Calculated properties

formula	space group	case	theory	vacuum work function [eV]
In6PSb5	P-3m1	(10-10) surface, 3.7 Å film	DFT-PBEsol	4.4